First-principles data

At the r²SCAN level, intermetallic Zr4Ir3Pt (Pm, No. 6) shows a real part of the relative permittivity at 633 nm of 8.3 and an Im(ε) at 633 nm of 19.